Simulation summary

| formula | symmetry | method | computed electronic band gap [eV] |
|---|---|---|---|
| SnLaMg | P6<sub>3</sub>/mmc, no. 194 | r2SCAN meta-GGA | 0.00 |
| TaNb5 | C2/m | r2SCAN meta-GGA | 0.00 |